First-principles data

Task: estimate the r2SCAN result for tetragonal BeZnGe2As4 (No. 82).
Answer: formation enthalpy -0.23 eV atom⁻¹

Task: estimate the r2SCAN+rVV10 result for monoclinic GeIr2O6 (No. 12).
Answer: formation enthalpy -1.09 eV atom⁻¹

Task: estimate the r2SCAN result for orthorhombic Zr7In3N2 (No. 65).
Answer: formation enthalpy -0.88 eV atom⁻¹

Task: estimate the HSE06 result for BaYAgSe3 (Cmcm).
Answer: formation enthalpy -1.77 eV atom⁻¹

Q: What does r2SCAN+D4 give for 4H(a)-TaSe2?
A: The formation enthalpy is -0.94 eV atom⁻¹.

Q: What does r2SCAN give for orthorhombic Y2FeCo2 (No. 71)?
A: The formation enthalpy is -0.08 eV atom⁻¹.

Q: What does r2SCAN+rVV10 give for monoclinic CaLa2Te4 (No. 10)?
A: The formation enthalpy is -1.81 eV atom⁻¹.

Task: estimate the r2SCAN+rVV10 result for Hg2CdTe2Se (Imm2).
Answer: formation enthalpy -0.32 eV atom⁻¹

Task: estimate the r2SCAN+rVV10 result for In4(P2S6)3 (P21/c).
Answer: formation enthalpy -0.49 eV atom⁻¹

Q: What does r2SCAN give for Ag2In2TeS3 (C2)?
A: The formation enthalpy is -0.51 eV atom⁻¹.

Task: estimate the r2SCAN+rVV10 result for rhombohedral LiBiGe3Te5 (No. 160).
Answer: formation enthalpy -0.25 eV atom⁻¹

Q: What does HSEsol give for LiCu11Nb4Te16 (I-42m)?
A: The formation enthalpy is -0.42 eV atom⁻¹.

Q: What does r2SCAN give for TiIr (Cmmm)?
A: The formation enthalpy is -0.96 eV atom⁻¹.

Task: estimate the r2SCAN result for orthorhombic Na3VO4 (No. 31).
Answer: formation enthalpy -2.34 eV atom⁻¹
In experiments on Na3VO4 (phase not stated), the formation enthalpy is -420 kcal/mol (298 K).

Task: estimate the HSE06+D3 result for trigonal Ge3TeSe2 (No. 156).
Answer: formation enthalpy -0.17 eV atom⁻¹

Q: What does r2SCANh give for tetragonal Sc3AgN (No. 140)?
A: The formation enthalpy is -1.03 eV atom⁻¹.

Q: What does r2SCAN give for cubic Y2AgHg (No. 225)?
A: The formation enthalpy is -0.46 eV atom⁻¹.

Q: What does r2SCAN give for monoclinic ordered BeGeSb0.5P1.5 (No. 5)?
A: The formation enthalpy is -0.21 eV atom⁻¹.

Q: What does r2SCAN give for Y2Cu7 (R-3m)?
A: The formation enthalpy is -0.19 eV atom⁻¹.

Task: estimate the r2SCAN result for triclinic In9Sb8N (No. 1).
Answer: formation enthalpy -0.15 eV atom⁻¹

Task: estimate the PBEsol result for A15 Nb3Si (Pm-3n).
Answer: formation enthalpy -0.41 eV atom⁻¹

Task: estimate the r2SCAN+rVV10 result for double perovskite LiBa2ReO6.
Answer: formation enthalpy -2.65 eV atom⁻¹

Q: What does PBEsol give for monoclinic Rb2Hf3Te6 (No. 12)?
A: The formation enthalpy is -0.90 eV atom⁻¹.

Task: estimate the r2SCAN+rVV10 result for tetragonal ErSF (No. 129).
Answer: formation enthalpy -3.42 eV atom⁻¹